Simulation summary

* w-Al₀.₆₇Sc₀.₃₃N(0001) capacitor (W(110) electrodes, shorted, V = 0), 8 cation planes thick, ordered alloy with zigzag chains of the rarer cation, bcc W strained to fit the film, abrupt single-domain model, with 1/3 N added for each outermost cation at its top interface, polarized toward the top interface: PBEsol with a finer k-mesh on r²SCAN+rVV10 geometries (remark: the same calculation in HSE06 missed its lab check) electron injection barrier at the electrode from which the polarization points away 0.73 eV, conduction-band offset from the electrode Fermi level (P toward the interface) 1.32 eV, p-type SBH (polarization away from the interface) 2.13 eV, depth of the valence-band maximum below the electrode Fermi level (P toward the interface) 1.54 eV
* MFM capacitor at 0 V (ferroelectric: tetragonal P4mm PbTiO₃ (001), both electrodes: Pt (001)), 17 cation planes thick, ending in TiO2, fcc Pt strained to fit the film, abrupt single-domain model, with Al in place of all the outermost cations at its top interface, polarized toward the top interface, reached by spontaneous reversal from the opposite polarity: PBEsol with a finer k-mesh on r²SCAN+rVV10 geometries (remark: the same calculation in HSE06 missed its lab check; carriers spilled into the film in r2SCAN+rVV10, so barriers and fields reflect a pinned band edge, not the interface) electron injection barrier at the electrode from which the polarization points away 0.56 eV, conduction-band offset from the electrode Fermi level (P toward the interface) -0.06 eV, p-type SBH (polarization away from the interface) 1.09 eV, depth of the valence-band maximum below the electrode Fermi level (P toward the interface) 1.70 eV